Calculations on the (100) face of Hf3Si2 (#127) (17.4 Å slab) with r²SCAN+SOC yield a density of states within about 0.2 eV of the Fermi level of 0.705 states/eV per atom.
Calculations on PdPt3Ni6 (#6) with r2SCAN yield a mean distance from Pt to its 12 nearest neighbours of 2.648 Å and a mean distance from Pd to its 12 nearest neighbours of 2.704 Å.
With PBEsol+D3(BJ), we obtain for Se substituting for As in SC16 GaAs (Pa-3) (1 in 16) (remark: doubtful: it includes the strain energy of another functional's geometry) a substitution energy of 0.05 eV.
With PBEsol, we obtain for the (110) face of Fe3Co3Pt2Ni2 (#99) (3.9 Å slab) a work function of 5.17 eV.
Calculations on Cu2MoCl6 (R-3) with PBEsol+SOC yield a density of states within about 0.2 eV of the Fermi level of 0.477 states/eV per atom, a largest spin moment on one atom of 1.761 μB and a largest orbital moment on one atom, in size of 0.065 μB.
Calculations on Ag3Cu (#187) with HSE06 yield a calculated band gap of 0.00 eV.
Calculations on a neutral O vacancy (site 3 of 4) in MgCu2P2O8 (C2) (52-atom cell, from the pure elements) with MACE-MPA-0+D3(BJ) (machine-learned potential) yield a formation energy of 3.28 eV.
Calculations on ZnIn2TiO6 (R3) with HSE12 yield a calculated widest gap near the Fermi level of 4.494 eV and a calculated gap between filled and empty levels of 4.494 eV.
Calculations on ScNi2Ge3 (#139) with HSE06 yield a density of states within about 0.4 eV of the Fermi level of 0.379 states/eV per atom.
Calculations on the (001) face of PdAgF4 (#14) (8.4 Å slab) with r2SCAN yield a work function of 7.01 eV.
With PBEsol, we obtain for chalcopyrite zinc germanium phosphide a shear modulus (Hill average) of 51.30 GPa, a Young's modulus (Hill average) of 127.7 GPa, an elastic constant C11 of 130.6 GPa, an elastic constant C12 of 59.05 GPa, an elastic constant C13 of 60.16 GPa and an elastic constant C33 of 130.2 GPa.
Calculations on Sr2CaO3 (#164) with HSE06 yield a calculated widest gap near the Fermi level of 4.867 eV and a calculated gap between filled and empty levels of 4.867 eV.
Calculations on the (001) face of ScIrO4 (#14) (7.0 Å slab) with HISS yield a calculated smallest direct gap of 1.028 eV.
With PBEsol, we obtain for the (10-10) face of Rb2CdSnCl6 (#148) (4.4 Å slab) a surface energy of 0.10 J/m2.
With r2SCAN, we obtain for K2Cd3SnP4 (#8) a shortest distance between two atoms of 2.500 Å.
Calculations on the (110) face of Ge2SnTe4 (#12) (15.5 Å slab) with HSE06 yield a work function of 5.02 eV.
With PBEsol, we obtain for a neutral Rh vacancy (site 1 of 3) in Y4Rh3Pd (P4/mmm) (32-atom cell, from the pure elements) a formation energy of 1.55 eV.
Calculations on MgNi4Ga3 (#166) with r²SCAN+rVV10 yield a volume of 12.1 Å³/atom.
Calculations on the (10-10) surface of Y3NiAl3Ge2 (P-62m) (6.0 Å film) with PBEsol yield a surface energy of 1.33 J/m2.
Calculations on a nanosheet of PdV2Te6 (#12) (2-layer) with LDA yield a density of states within about 0.2 eV of the Fermi level of 0.739 states/eV per atom, a spin polarisation near the Fermi level of 13.25 % and a largest spin moment on one atom of 1.145 μB.
With HSE06, we obtain for Al4ZrSiO10 (#38) a mean distance from Zr to its 6 nearest neighbours of 2.077 Å.
Calculations on Bi_Pt in alpha-diplatinum silicide (1 of 32 replaced) with r²SCAN+SOC yield a density of states within about 0.4 eV of the Fermi level of 0.311 states/eV per atom.
With PBEsol, we obtain for Al substituting for Si (site 1 of 4) in Ge2Si2C (Imm2) (1 in 20) (remark: doubtful: it relaxed to a cell whose proportions differ from the given one's by over 8%) a density of states within about 0.4 eV of the Fermi level of 0.139 states/eV per atom.
With HSE06, we obtain for neutral V_Bi in BaAgBi (#187) (vs. pure elements, 24 atoms/cell) (remark: doubtful: it includes the strain energy of another functional's geometry) a formation energy of 2.84 eV.